First-principles data

compound; space group; case; theory; remark; result
Y2Ru3Cu; R-3m; -; r2SCAN; -; D(E) averaged from about 0.2 eV below to about 0.2 eV above EF 0.990 states/eV per atom
NbMoRuNi intermetallic; F-43m, cubic; -; WC; -; "D(E) averaged from about 0.2 eV below to about 0.2 eV above EF 1.369 states/eV per atom; average band velocity magnitude at EF 2.206 10⁵ m/s"
CeY2In3 intermetallic; P4/mmm, tetragonal; -; PBEsol+U; -; "D(E) averaged from about 0.2 eV below to about 0.2 eV above EF 1.647 states/eV per atom; degree of spin polarisation around EF 48.64 %; largest atomic spin magnetic moment 0.686 μ_B"
Ti2NiZn5 intermetallic; I4/mmm, tetragonal; +1% equibiaxial strain in (110); AM05; -; D(E) averaged from about 0.2 eV below to about 0.2 eV above EF 0.683 states/eV per atom
Sc4IrCoPd2; R-3m; -; vdW-DF2; -; D(E) averaged from about 0.2 eV below to about 0.2 eV above EF 0.576 states/eV per atom
Au6CuAl2 intermetallic; C2/m, monoclinic; -; optB88-vdW; -; D(E) averaged from about 0.2 eV below to about 0.2 eV above EF 0.283 states/eV per atom
Nb3Mn2Pd; P4/mmm; -; OFR2; -; D(E) averaged from about 0.2 eV below to about 0.2 eV above EF 0.527 states/eV per atom
VCu8 intermetallic; I4/mmm, tetragonal; -; PBEsol+SOC; -; "D(E) averaged from about 0.2 eV below to about 0.2 eV above EF 0.705 states/eV per atom; largest atomic spin magnetic moment 1.837 μ_B; maximum absolute site-resolved orbital moment m_orb 0.019 μ_B"
SnPt2S2Se4; P3m1, trigonal; -; r2SCAN; doubtful: the average over energy may be far from the value at the Fermi level itself, and can even change the other way; D(E) averaged from about 0.2 eV below to about 0.2 eV above EF 0.094 states/eV per atom
Cr4Al3 intermetallic; I4/mmm, tetragonal; +0.8% equibiaxial strain in (001); TASK; doubtful; "D(E) averaged from about 0.2 eV below to about 0.2 eV above EF 0.437 states/eV per atom; degree of spin polarisation around EF 25.02 %; largest atomic spin magnetic moment 3.190 μ_B"
magnesium lanthanum nickel antimonide (MgLaNi2Sb2); P-3m1, trigonal; -; r2SCAN; -; D(E) averaged from about 0.2 eV below to about 0.2 eV above EF 0.505 states/eV per atom
cobalt nickel silicide (CoNi2Si2); I4/mmm, tetragonal; lattice fixed to that of WNi2Si2; r2SCAN; -; "D(E) averaged from about 0.2 eV below to about 0.2 eV above EF 0.424 states/eV per atom; degree of spin polarisation around EF -9.28 %; largest atomic spin magnetic moment 1.943 μ_B"
scandium arsenide (ScAs); P6_3/mmc, hexagonal; -; LDA; -; "D(E) averaged from about 0.2 eV below to about 0.2 eV above EF 0.191 states/eV per atom; average band velocity magnitude at EF 4.777 10⁵ m/s"
titanium nickel silicide (TiNiSi3); Cmmm, orthorhombic; lattice fixed to that of ZrNiSi3; HSE06; -; D(E) averaged from about 0.2 eV below to about 0.2 eV above EF 0.220 states/eV per atom
vanadium selenide (V2Se3); R-3c, rhombohedral; -; r2SCAN; "not the ground state; doubtful"; D(E) averaged from about 0.2 eV below to about 0.2 eV above EF 0.838 states/eV per atom
calcium iridium arsenide (Ca2Ir3As4); P4mm, tetragonal; -; HSE06; doubtful; D(E) averaged from about 0.2 eV below to about 0.2 eV above EF 0.261 states/eV per atom